| Compound | Symmetry | Case | Theory | Remark | Change of the net moment by a vacancy [μB] |
|---|---|---|---|---|---|
| CaSr4O5 | I4/m, #87 | neutral O vacancy | r²SCAN | - | 0.00 |
| ZrSc4N4 | I4/m, #87 | neutral N vacancy | r²SCAN | - | 0.00 |
| olivine-type Mg2SiSe4 | - | neutral Se vacancy | r²SCANh | - | 0.00 |
| Sr-åkermanite (MgSr2Si2O7) | P-421m, #113 | neutral Si vacancy | r²SCAN | - | 0.00 |
| MgCd3S4 | P-43m | neutral Cd vacancy | r²SCAN+rVV10 | - | 0.00 |
| Al2Cd3Bi2Te3 | R3m, #160 | neutral Te vacancy | r²SCAN+rVV10 | - | 0.00 |
| Co6Mn5Ge | P-3m1, #164 | neutral Co vacancy | r²SCAN | - | 1.57 |
| ZrMgN2 | I41/amd, #141 | neutral N vacancy | r²SCAN | - | 0.00 |
| Sc2In2S | R-3m | neutral In vacancy | r²SCAN | - | 0.64 |
| TiMgDy2O6 | P21/c, #14 | neutral O vacancy | r²SCAN | 4f moments left out | 0.00 |
| BiInS2 | R-3m | neutral In vacancy | r²SCAN | - | 0.00 |
| Zr4AlN3 | P63/mmc, #194 | neutral N vacancy | r²SCAN | - | 0.00 |